r2SCAN meta-GGA predicts that In2Ni6SbSn [No. 187] has a density of states N(E) averaged over approximately EF ± 0.4 eV of 0.605 states/eV per atom.